Computed values

Formula  Space group  Method  Average net Bader charge per Sc atom [e]  Average net Bader charge per Pd atom [e]  Average net Bader charge per Ga atom [e]  Average net Bader charge per Si atom [e]
orthorhombic Sc₂Pd₄GaSi  Amm2  DFT-r2SCAN  1.65  -0.94  0.15  0.29